[r²SCAN+rVV10] Ag4Nb5MoO15F5 (space group P1, #1): average volume per atom = 12.3 Å³ per atom
[r2SCAN] Ti4Pt2B9 (space group P3m1, #156), NSP calculation: average volume per atom = 9.4 Å³ per atom